{"formula": "(001)-oriented Al12Cr surface", "sg": "Im-3, #204", "case": "t_film = 7.5 Å", "xc": "DFT (PBEsol)", "N(E) within ~0.2 eV of E_F [states/eV per atom]": 0.436, "largest single-site spin moment (m_max) [μ_B]": 0.830}
{"formula": "AuCaZn3", "sg": "Cmcm, #63", "xc": "r2SCAN meta-GGA", "N(E) within ~0.2 eV of E_F [states/eV per atom]": 0.410}
{"formula": "(001)-oriented GeNiZr surface", "sg": "Pnma, #62", "case": "t_film = 7.3 Å", "xc": "HISS", "N(E) within ~0.2 eV of E_F [states/eV per atom]": 0.441}
{"formula": "NiAgAl3", "sg": "R3m", "case": "(11-20) surface, 5.7 Å film", "xc": "HSE12s", "N(E) within ~0.2 eV of E_F [states/eV per atom]": 0.411}
{"formula": "SrCuZnGe2", "case": "(100) film, about 9 Å thick (on the ordered crystal's own axes), with In for the outermost Zn", "xc": "DFT (PBEsol)", "N(E) within ~0.2 eV of E_F [states/eV per atom]": 0.445}
{"formula": "CrCo2Ge", "sg": "Fm-3m", "case": "(110) surface, 6.0 Å film", "xc": "DFT (PBEsol)", "N(E) within ~0.2 eV of E_F [states/eV per atom]": 1.252, "spin polarization ratio near the Fermi energy [%]": 56.91, "largest single-site spin moment (m_max) [μ_B]": 2.575}
{"formula": "(100)-oriented MgPd5Zn2 surface", "sg": "I4/mmm, #139", "case": "t_film = 6.1 Å", "xc": "r2SCAN meta-GGA", "remark": "doubtful", "N(E) within ~0.2 eV of E_F [states/eV per atom]": 0.308}
{"formula": "(101)-oriented Ni3WZn2 surface", "sg": "P4/mmm, #123", "case": "t_film = 10.3 Å", "xc": "MS0", "N(E) within ~0.2 eV of E_F [states/eV per atom]": 0.656}
{"formula": "RuPt5", "sg": "P4/mmm", "case": "(101) surface, 8.0 Å film", "xc": "r2SCAN meta-GGA", "N(E) within ~0.2 eV of E_F [states/eV per atom]": 1.404}
{"formula": "Ag2BPd6", "sg": "Fm-3m, #225", "xc": "r2SCAN meta-GGA", "N(E) within ~0.2 eV of E_F [states/eV per atom]": 0.348}
{"formula": "AuIn8", "sg": "I4/mmm", "case": "(100) surface, 9.8 Å film", "xc": "HISS", "N(E) within ~0.2 eV of E_F [states/eV per atom]": 0.302}
{"formula": "(11-20)-oriented GaHf4N2Sn surface", "sg": "P-6m2, #187", "case": "t_film = 8.0 Å", "xc": "DFT (PBEsol)", "N(E) within ~0.2 eV of E_F [states/eV per atom]": 0.458}
{"formula": "(100)-oriented BaCo2Ga5 surface", "sg": "Immm, #71", "case": "t_film = 4.0 Å", "xc": "r2SCAN+rVV10", "N(E) within ~0.2 eV of E_F [states/eV per atom]": 0.600}
{"formula": "(110)-oriented CuNiTe surface", "sg": "F-43m, #216", "case": "t_film = 4.1 Å", "xc": "r2SCAN meta-GGA", "N(E) within ~0.2 eV of E_F [states/eV per atom]": 1.083}
{"formula": "BaCoSi2", "case": "slab model of the (100) surface, thickness ≈ 10 Å, indices referred to the ordered cell, Sr substituted for the outermost Ba", "xc": "HISS", "N(E) within ~0.2 eV of E_F [states/eV per atom]": 0.344}
{"formula": "(100)-oriented N4Nb2VZr surface", "sg": "Imm2, #44", "case": "t_film = 5.9 Å", "xc": "r2SCAN+SOC", "N(E) within ~0.2 eV of E_F [states/eV per atom]": 0.602}
{"formula": "(100)-oriented Ga2HfNb2 surface", "sg": "P4/mbm, #127", "case": "t_film = 17.5 Å", "xc": "HISS", "N(E) within ~0.2 eV of E_F [states/eV per atom]": 0.573}
{"formula": "MgScRhPd", "case": "(110) film, about 11 Å thick, with Cd for the outermost Mg", "xc": "DFT-LDA", "N(E) within ~0.2 eV of E_F [states/eV per atom]": 0.451}
{"formula": "Hf3Te2", "sg": "I4/mmm, #139", "case": "isolated sheet, 3-layer slab", "xc": "DFT-LDA", "N(E) within ~0.2 eV of E_F [states/eV per atom]": 0.510}
{"formula": "Au2Mg3Pt", "sg": "P4/mmm, #123", "xc": "TASK", "N(E) within ~0.2 eV of E_F [states/eV per atom]": 0.276}
{"formula": "(001)-oriented AlNi4 surface", "sg": "Imma, #74", "case": "t_film = 5.9 Å", "xc": "DFT (PBEsol)", "N(E) within ~0.2 eV of E_F [states/eV per atom]": 1.242, "spin polarization ratio near the Fermi energy [%]": -45.90, "largest single-site spin moment (m_max) [μ_B]": 0.340}
{"formula": "(11-20)-oriented AuBiSr surface", "sg": "P-6m2, #187", "case": "t_film = 14.3 Å", "xc": "r2SCAN+D3(BJ)-ATM", "N(E) within ~0.2 eV of E_F [states/eV per atom]": 0.286}
{"formula": "AsGa4NP2", "sg": "P3m1, #156", "xc": "DFT-LDA", "N(E) within ~0.2 eV of E_F [states/eV per atom]": 0.068}
{"formula": "(100)-oriented AgAl2Co surface", "sg": "I-4m2, #119", "case": "t_film = 7.3 Å", "xc": "r2SCAN+rVV10", "N(E) within ~0.2 eV of E_F [states/eV per atom]": 0.585}
{"formula": "(001)-oriented bct Sn surface", "sg": "I4/mmm, #139", "case": "t_film = 11.8 Å", "xc": "optB86b-vdW", "remark": "doubtful", "N(E) within ~0.2 eV of E_F [states/eV per atom]": 0.623}
{"formula": "CN2Nb6", "case": "slab model of the (10-10) surface, ~9 Å thick, indexed on the ordered crystal's axes", "xc": "HSE06 hybrid DFT", "N(E) within ~0.2 eV of E_F [states/eV per atom]": 0.488}
{"formula": "(11-20)-oriented Cu3Ni2Ru2 surface", "sg": "R3m, #160", "case": "t_film = 6.4 Å", "xc": "r2SCAN meta-GGA", "N(E) within ~0.2 eV of E_F [states/eV per atom]": 0.838, "spin polarization ratio near the Fermi energy [%]": -13.03, "largest single-site spin moment (m_max) [μ_B]": 1.008}
{"formula": "(010)-oriented AuInLa3Mg2Pt2 surface", "sg": "Amm2, #38", "case": "t_film = 19.7 Å", "xc": "HISS", "N(E) within ~0.2 eV of E_F [states/eV per atom]": 0.580}
{"formula": "(001)-oriented N3Ti2Zr2 surface", "sg": "C2/m, #12", "case": "t_film = 10.2 Å", "xc": "HSE06 hybrid DFT", "N(E) within ~0.2 eV of E_F [states/eV per atom]": 0.298}
{"formula": "Au8InSn2", "sg": "C2/m", "case": "(001) surface, 6.4 Å film", "xc": "HSE06 hybrid DFT", "N(E) within ~0.2 eV of E_F [states/eV per atom]": 0.321}
{"formula": "Ca2PdCuAl4", "sg": "Amm2", "case": "(010) surface, 10.4 Å film", "xc": "HISS", "N(E) within ~0.2 eV of E_F [states/eV per atom]": 0.384}
{"formula": "(100)-oriented Mn2Pt5Zn surface", "sg": "Pbam, #55", "case": "t_film = 8.1 Å", "xc": "DFT (PBEsol)", "N(E) within ~0.2 eV of E_F [states/eV per atom]": 0.768, "spin polarization ratio near the Fermi energy [%]": 21.32, "largest single-site spin moment (m_max) [μ_B]": 4.029}